With DFT-r2SCAN, we obtain for Ca2N2Br [C2/c] a mean Br-site bond distance (CN = 6) of 3.125 Å.

With DFT-r2SCAN, we obtain for Br2 Ge1 Se1 Sr4 [P2/m, monoclinic] a mean Br-site bond distance (CN = 6) of 3.388 Å.